Simulation summary

r2SCAN meta-GGA run on CaYSi₃ (#63) finished: calcium 3d density of states at the Fermi energy per eV per calcium atom = 0.58, yttrium 4d density of states at the Fermi energy per eV per yttrium atom = 0.61, silicon 3p density of states at the Fermi energy per eV per silicon atom = 0.33
r2SCAN meta-GGA run on BaPt₂Si (#62) finished: barium 5d density of states at the Fermi energy per eV per barium atom = 0.26, platinum 5d density of states at the Fermi energy per eV per platinum atom = 0.15, silicon 3p density of states at the Fermi energy per eV per silicon atom = 0.30
r2SCAN meta-GGA run on Zr₅NiSb₉ (#85) finished: zirconium 4d density of states at the Fermi energy per eV per zirconium atom = 0.61, nickel 3d density of states at the Fermi energy per eV per nickel atom = 0.51, antimony 5s density of states at the Fermi energy per eV per antimony atom = 0.018, antimony 5p density of states at the Fermi energy per eV per antimony atom = 0.19
r2SCAN meta-GGA run on Ti₄Mo₂Si₃C₃ (#15) finished: titanium 3d density of states at the Fermi energy per eV per titanium atom = 0.71, molybdenum 4d density of states at the Fermi energy per eV per molybdenum atom = 0.84, silicon 3p density of states at the Fermi energy per eV per silicon atom = 0.19, carbon 2p density of states at the Fermi energy per eV per carbon atom = 0.072